Simulation summary

We ran DD-r2SCANH with spin-orbit coupling on Ca3Ga2P4 (space group C2/c) and found that its excess of the least direct gap over the band gap by DD-r2SCANH is 0.10 eV.
We ran DD-r2SCANH with spin-orbit coupling on Be1 N4 Si2 Zn1 (space group I-4, tetragonal) and found that its excess of the least direct gap over the band gap by DD-r2SCANH is 0.18 eV.
When Ba2 Li1 N4 Re1 (space group P2_1/m, monoclinic) is calculated with DD-r2SCANH with spin-orbit coupling, the excess of the least direct gap over the band gap by DD-r2SCANH is 0.00 eV.
When Rb2HgO2 (space group I4/mmm) is calculated with DD-r2SCANH with spin-orbit coupling, the excess of the least direct gap over the band gap by DD-r2SCANH is 0.33 eV.
We ran DD-r2SCANH with spin-orbit coupling on Pt1 Rb2 Te2 (space group Immm, orthorhombic) and found that its excess of the least direct gap over the band gap by DD-r2SCANH is 0.52 eV.
We ran DD-r2SCANH with spin-orbit coupling on Ca2In2O5 (space group Pnma) and found that its excess of the least direct gap over the band gap by DD-r2SCANH is 0.00 eV.
We ran DD-r2SCANH with spin-orbit coupling on Ba1 O6 V2 (space group C222, orthorhombic) and found that its excess of the least direct gap over the band gap by DD-r2SCANH is 0.07 eV.
We ran DD-r2SCANH with spin-orbit coupling on ordered Mg0.25Cd0.75S (space group P-4m2, tetragonal) and found that its excess of the least direct gap over the band gap by DD-r2SCANH is 0.00 eV.